columbite-type cadmium metaniobate | r2SCAN | formation energy: -2.61 eV/atom
chalcopyrite copper gallium ditelluride | r2SCAN+rVV10 | lattice thermal conductivity in its best direction at 300 K by the Boltzmann equation in r2SCAN: 13.21 W/(m K)
tetragonal BaMg₂Ge₂ (space group I4/mmm) | r2SCAN | net magnetic moment: 0.00 μB/atom
monoclinic Sr₃Ga₂P₄ (space group C2/c) | strained cells' levels (r2SCAN, without spin-orbit coupling) | holes' deformation potential: 1.9 eV
monoclinic Sr₃Zn₂Bi₄ (space group C2/m) | r2SCAN | formation energy: -0.70 eV/atom
tetragonal AgZnGaTe₃ (space group I4̄2d) | r2SCAN | calculated least direct gap: 0.87 eV
orthorhombic Th₂Cu₅Al₅ (space group Pmmm) | r2SCAN | volume: 16.7 Å³/atom
Ag2GeSeS2 (space group Cc) | r2SCAN | formation energy: -0.27 eV/atom
Heusler YAu₂In | r2SCAN, with independent particles | film's extinction coefficient k at 193 nm: 1.76 | film's refractive index n at 193 nm: 1.46 | thickness for an optical density of 3 at 193 nm: 62 nm
BaGe2O5 (space group Cmce) | perturbation theory (r2SCAN) | electronic permittivity, as AMSET was given it: 3.8
cubic TiWTc₂ (space group Fm3̄m) | r2SCAN | formation energy: -0.45 eV/atom
Ti10Si3As3 (space group P-62m) | r2SCAN | density: 5.26 g/cm³ | energy above competing phases: 15 meV/atom | cohesive energy: 5.23 eV/atom | states at Fermi level: 0.67 per eV per atom